First-principles data

alpha-quartz silica (P3221) (ε = +1.5% along [0001], all other strain components zero) was studied in HSE06+BSE, where its electron–hole binding energy of the lowest direct excitonic state equals 1.163 eV and its BSE refractive index at 589 nm equals 1.596. When unstrained SiO2 (quartz, P3121) is measured, the refractive index is 1.553 (at 589.3 nm, 293 K). When unstrained SiO2 (α-quartz, P3121) is measured, the exciton binding energy is 0.6 eV (single crystal, approximate, absorption edge minus first exciton peak).